| formula | symmetry | system | theory | result |
|---|---|---|---|---|
| μ-phase Ni6Ta7 | - | - | EAM (force field) | bulk modulus 150 GPa |
| B7N5P2 | R3m | +0.75% biaxial strain in the (11-20) plane | GGA-PBEsol | volume 7.4 Å³/atom |